gaseous SrI, name: strontium monoiodide / r2SCAN-D4//ωB97X-D3(BJ) (remark: not checked against measurements; the neutral has a lower form; probably a little low, as the bonds to iodine come out too short) / vertical electron affinity: 0.99 eV
gaseous SnMeI3, name: triiodo(methyl)tin / CCSD(T)//ωB97X-D3(BJ) (remark: not checked against measurements; probably a little low, as the bonds to iodine come out too short) / vertical electron affinity: 0.88 eV / anion vertical electron detachment energy (VEDE): 2.77 eV